{"formula": "diamond cubic Si", "case": "germanium–zinc defect pair (Ge(Si)–Zn(Si)), charge 0, spin 1, about Cs symmetry, nucleus: Si with 4 Si at 2.36 Å, 3.83 Å from the atom with the most spin, mean of 2 alike", "xc": "HSE06", "remark": "the ground state is unsure; the isotropic part lacks core polarization", "Si-29 contact hyperfine constant [MHz]": -6.41, "²⁹Si anisotropic HFCC A_aniso (A∥ = A_iso + 2A_aniso) [MHz]": -2.46}